Compound  Space group  Case  Functional  Remark  Formation energy [eV/atom]
CdInGaSe<sub>4</sub>  #82  -  revPBE  -  -0.64
NbSSe  #164  two-dimensional crystal, 1 layer  LDA  doubtful: it includes the strain energy of another functional's geometry  -1.00
romarchite (tin monoxide)  -  two-dimensional crystal, 1 layer  vdW-DF-C09  -  -1.27
Ga<sub>3</sub>AsSb<sub>2</sub>  #156  -  PBE  -  -0.21
LaYAl2O6  R32  -  PBEsol  doubtful: it includes the strain energy of another functional's geometry  -3.37
SnHf<sub>3</sub>O<sub>8</sub>  #71  -  PBE  doubtful: it includes the strain energy of another functional's geometry  -3.03
BaSrHfTiO6  P4/nmm  -  MACE-MPA-0 (machine-learned potential)  -  -3.38
TiHfNbC3  P3m1  -  PBE+SOC  doubtful: it includes the strain energy of another functional's geometry  -0.80